DFT results

Compound & Space group & experiment & Functional & Formation energy [eV/atom] \\
\hline
calcium acetylide & P6$_3$/mmc & CaC2 (I4/mmm): formation enthalpy -62.7 kJ/mol (298 K) & HSE06+D3 & 0.1 \\
zinc-blende GeSi & F-43m & - & HSE06+D3 & 0.0 \\